Ti4 Zn1 (space group I4/mmm, #139), ε_biax = +1.2% in the (100) plane by MACE-MPA-0 (machine-learned potential) → energy relative to the unstrained cell 3.008 meV/atom, mean in-plane stress, positive in tension 2.386 GPa
Ra1 S1 Sr1 Te1 (space group R3m, #160), [0001] axis strained uniaxially by +2% by MS-B86bl → energy relative to the unstrained cell 1.966 meV/atom, uniaxial stress, positive in tension 0.898 GPa
Hg1 Mg3 Se4 (space group P-43m, #215), ε_biax = +1.6% in the (111) plane by PBEsol+D3(BJ) → energy relative to the unstrained cell 3.299 meV/atom, mean in-plane stress, positive in tension 1.223 GPa
Bi2 S2 Te1 (space group C2/m, #12), [100] axis strained uniaxially by +1.5% by rev-vdW-DF2 → energy relative to the unstrained cell 1.073 meV/atom, uniaxial stress, positive in tension 0.791 GPa